DFT results

[WC] PtLaGe (110) surface [I4_1md], 4.6 Å film: density of states within about 0.2 eV of the Fermi level = 0.576 states/eV per atom
[PBE] CuPtCo2 [Pmmm]: density of states within about 0.2 eV of the Fermi level = 1.027 states/eV per atom, mean Fermi velocity = 2.879 10⁵ m/s, spin polarisation near the Fermi level = -69.39 %, largest spin moment on one atom = 1.747 μB
[r2SCAN+rVV10] delta′-NbN (10-10) surface [P6_3/mmc], 5.2 Å film: density of states within about 0.2 eV of the Fermi level = 0.688 states/eV per atom
[PBE] CrB-type YGe: density of states within about 0.2 eV of the Fermi level = 0.507 states/eV per atom, mean Fermi velocity = 4.541 10⁵ m/s
[r2SCAN+SOC] Ti2HfN3 [P-3m1]: density of states within about 0.2 eV of the Fermi level = 0.344 states/eV per atom
[r2SCAN+rVV10] TiWTa4C6 (010) surface [C2/m], 4.7 Å film: density of states within about 0.2 eV of the Fermi level = 0.596 states/eV per atom
[PBE] PtCoGeSi (100) surface [P2_1], 9.6 Å film: density of states within about 0.2 eV of the Fermi level = 0.554 states/eV per atom
[PBEsol] Al2CuRu [Cmme]: density of states within about 0.2 eV of the Fermi level = 0.482 states/eV per atom
[RPBE] GaHf [P-6m2]: density of states within about 0.2 eV of the Fermi level = 1.043 states/eV per atom, mean Fermi velocity = 3.957 10⁵ m/s
[PBE] NbVN2 [P-6m2], (11-20) surface, 7.2 Å film: density of states within about 0.2 eV of the Fermi level = 0.681 states/eV per atom
[PBEsol] Sn2CuAuPd (11-20) surface [P3m1], 6.7 Å film: density of states within about 0.2 eV of the Fermi level = 0.449 states/eV per atom
[LDA] MoGe2 [Pnma], (100) surface, 6.3 Å film: density of states within about 0.2 eV of the Fermi level = 0.652 states/eV per atom
[PBE] AuCu3-type YIn3 [Pm-3m], (111) surface, 5.4 Å film (remark: doubtful): density of states within about 0.2 eV of the Fermi level = 0.725 states/eV per atom
[PBEsol] CuZnNi2 (110) surface [Fm-3m], 8.0 Å film (remark: doubtful): density of states within about 0.2 eV of the Fermi level = 0.559 states/eV per atom
[PBE] Mn2SbBi [P-6m2]: density of states within about 0.2 eV of the Fermi level = 0.533 states/eV per atom, mean Fermi velocity = 5.158 10⁵ m/s, spin polarisation near the Fermi level = 2.79 %, largest spin moment on one atom = 3.315 μB
[PBE] ordered Ta0.5Nb0.5C (010) surface [C2/m], 4.7 Å film: density of states within about 0.2 eV of the Fermi level = 0.590 states/eV per atom
[LDA] NiFeS4 (110) surface [P2/m], 8.1 Å film (remark: doubtful): density of states within about 0.2 eV of the Fermi level = 0.557 states/eV per atom
[LDA] ordered Zr0.5Ti0.5Si (100) surface [Pmn2_1], 5.6 Å film: density of states within about 0.2 eV of the Fermi level = 0.558 states/eV per atom
[revPBE] fluorite-type NiSi2 (110) surface, 3.8 Å film (remark: doubtful): density of states within about 0.2 eV of the Fermi level = 0.274 states/eV per atom
[rev-vdW-DF2] rock-salt InP (110) surface [Fm-3m], 5.9 Å film: density of states within about 0.2 eV of the Fermi level = 0.720 states/eV per atom
[AM05] NiFe2, (10-10) thin film, about 10 Å thick ({211} on the underlying cubic axes), with Ru for the outermost Fe: density of states within about 0.2 eV of the Fermi level = 1.365 states/eV per atom, spin polarisation near the Fermi level = -22.14 %, largest spin moment on one atom = 2.560 μB
[PBEsol+D3(BJ)] MgIn3 [Pm-3m], (111) surface, 10.7 Å film (remark: doubtful): density of states within about 0.2 eV of the Fermi level = 0.344 states/eV per atom
[PBEsol] BiPb (010) surface [P2_1/m], 4.5 Å film: density of states within about 0.2 eV of the Fermi level = 0.411 states/eV per atom
[PBE] WTa [Pm-3m]: density of states within about 0.2 eV of the Fermi level = 0.731 states/eV per atom, mean Fermi velocity = 6.771 10⁵ m/s
[PBE] Ba2TiNbS6 [P-3m1], (10-10) surface, 5.8 Å film: density of states within about 0.2 eV of the Fermi level = 0.112 states/eV per atom
[PW91] CuAu2 (0001) surface [P-3m1], 6.6 Å film (remark: doubtful: the k-mesh, or the interpolation on it, may be too coarse): density of states within about 0.2 eV of the Fermi level = 0.298 states/eV per atom
[r2SCAN+rVV10] ordered In0.5Ga0.5Te (11-20) surface [R-3m], 8.5 Å film: density of states within about 0.2 eV of the Fermi level = 0.354 states/eV per atom
[PBE+D3(BJ)] MoSnS4 [Cm], 2D sheet, 1 layer: density of states within about 0.2 eV of the Fermi level = 0.359 states/eV per atom
[PBE] Fe3Pt, (111) thin film, about 8 Å thick, with Au for the outermost Pt: density of states within about 0.2 eV of the Fermi level = 1.092 states/eV per atom, spin polarisation near the Fermi level = -67.76 %, largest spin moment on one atom = 2.719 μB
[WC] In2PtSr (001) surface [Cmcm], 15.7 Å film (remark: doubtful): density of states within about 0.2 eV of the Fermi level = 0.523 states/eV per atom
[PBEsol] Sn4CuAu3 [C2/m]: density of states within about 0.2 eV of the Fermi level = 0.324 states/eV per atom
[WC] PtNiGe2 [Pmn21]: density of states within about 0.2 eV of the Fermi level = 0.299 states/eV per atom